Simulation summary

compound & symmetry & case & method & remark & result \\
\hline
amorphous Ta2O5 & - & reaction Ta-O + HF → Ta-F + H-O of one molecule with one Ta-O bond, at one 2.07 Å bond picked as typical, with the attacked Ta bonded to 6 O, and the leaving O to 3 Ta at angles of 106° and 106° to the bond, at the transition state & r2SCAN+rVV10 & a learned potential made the glass; other bonds change too; the attacked bond doesn't fully break; a higher saddle may lie on the way & net atomic charge on the attacked Ta (Bader) 2.98 e; net Bader charge on the departing O -1.27 e; q_Bader(F of the molecule) -0.76 e; AIM charge on the hydrogen atom being transferred 0.63 e \\
α-GaN & - & substitutional antimony impurity at the gallium site, spin-polarized, total moment 1 μB at charge state +1 and 0 μB at charge state 0 & DD-r2SCAN & such values missed their lab check & vertical optical ionization energy, electron to the conduction band, initial charge state 0 2.13 eV; vertical photoluminescence energy for hole capture at charge 0 1.56 eV \\
ytterbium-doped zinc blende AlN, 33.3 at.% on the cation sublattice & - & cell and ions relaxed to zero stress, single Al₃₂Yb₁₆N₄₈ SQS cell & LDA & not checked against measurements & ΔE relative to wurtzite 98.3 meV per formula unit \\
O₂ interstitial in amorphous In₂O₃ & - & void-adjacent site where it sits as triplet O₂ in charge state 0, neither O bonded to a metal, EF at the CBM, relative to O₂ gas & DD-PBE0 & a learned potential made the glass; not checked against measurements, and a related check on crystals missed; without dispersion; one site in one model & formation energy of the defect in the 0 charge state 0.97 eV; formation energy of the defect in the -1 charge state 1.12 eV \\
native-oxide model for ruthenium consisting of a disordered RuO₂ layer on Ru(0001) with 3.8 OH per square nanometre & - & reaction Ru(tmm)(CO)3 → Ru(tmm)(CO)2* + CO (Ru(tmm)(CO)3 = tricarbonyl(trimethylenemethane)ruthenium) at a full inhibitor layer of acetic acid (bound by AcOH + OH* → C2H3O2* + H2O; 3.8 per nm²), supercell area of 1.57 nm² & optB88-vdW//r2SCAN+rVV10 & not checked against measurements; from a constrained structure, not a true saddle; its electronic state is in doubt; one patch of a glass that a learned potential made; the true top may be higher & TS energy relative to separated reactants 0.75 eV; activation barrier relative to the adsorbed state 1.77 eV; transition-state destabilization by the inhibitor (positive if raised), inhibited minus uninhibited surface at their respective best sites 0.46 eV \\
Al & Fm-3m & Ru-F pair (Ru on Al's site and F off-centre on a vacant Al site), 108-site supercell & r2SCAN & not checked against measurements; may include binding to the vacancy beside F; may not be converged with the k-mesh; only an order of magnitude, with no vibrational entropy & common logarithm of the equilibrium pair formation constant at 100 °C (pairs over the product of unbound solutes, each normalised per host atom, at infinite dilution) 2.5; common logarithm of the equilibrium pair formation constant at 400 °C (pairs over the product of unbound solutes, each normalised per host atom, at infinite dilution) 1.7 \\
OH/H-terminated Si(100)-(2×1) (one of each per dimer, all OH on the same side of the dimer row) & - & reaction O-H* + SiH2Cl2 → O-SiH2Cl* + HCl (first ligand exchange), simulation cell of area 1.18 nm² & RPBE//r2SCAN+rVV10 & not checked against measurements & energy change on reactant adsorption (adsorbed minus separated) 0.19 eV; energy of the separated products relative to the separated reactants 0.00 eV; reaction energy ΔE from non-interacting reactants to adsorbed products, desorption not included 0.32 eV; ΔE_des (gaseous product) -0.32 eV \\
a shorted capacitor of tetragonal (P4mm) PbTiO3 (001) between Ru-ended RuAl(001) electrodes & - & 17 cation planes thick, ending in TiO2, CsCl-type RuAl strained to fit the film, abrupt single-domain model & HSE06 band edges on the r2SCAN+rVV10 line-up & this method missed its lab check; the electrode is strained by up to 8.0%; carriers spilled into the film in r2SCAN+rVV10, so barriers and fields reflect a pinned band edge, not the interface & electron Schottky barrier height with polarization pointing away from the interface 1.13 eV; electron SBH at the interface on the head side of the polarization vector 0.17 eV; hole barrier Φh at the interface with negative bound polarization charge 1.78 eV; Φp (P pointing toward the interface) 2.73 eV \\
adsorbed cyclic CH₂CH₂CH₂CH₂CH₂ on the TiN(100) surface exposing both N and Ti & - & - & rev-vdW-DF2 & - & ΔZPE_ads -0.01 eV; net QTAIM charge on the adsorbate -0.05 e; ΔWF on adsorption, 1.07 nm² per adsorbate -0.30 eV; largest harmonic frequency of the adsorbed species 2996 cm^-1 \\
surface reaction H₂_ads → 2 H_ads at the Al/Sc-terminated (111) surface of Al₃Sc & - & - & rev-vdW-DF2 & not checked against measurements & reaction energy with each species adsorbed separately -0.59 eV \\
Cu₂O(100) with 5.6 bridging OH per 100 Å² (model for the native oxide on copper) & - & reaction [C2H3O2]* + Ru(EtCp)2 → EtCp* + [C2H3O2]Ru(EtCp)* (Ru(EtCp)2 = bis(ethylcyclopentadienyl)ruthenium) at a full inhibitor layer of acetic acid (bound by AcOH + OH* → C2H3O2* + H2O; 5.6 per nm²), less one molecule per cell,, supercell area of 1.43 nm² & r2SCAN+rVV10 & not checked against measurements & reaction energy to the adsorbed products, relative to the separated reactants 1.89 eV \\
Mo2N & I41/amd & interstitial Ni & PBEsol on r2SCAN geometries & not checked against measurements; the host's order may not be its lowest; the perfect host can distort, which makes this less sure; a lower, rearranged form of the interstitial may be missing & dissolution energy of Ni, referenced to bulk Ni 2.26 eV \\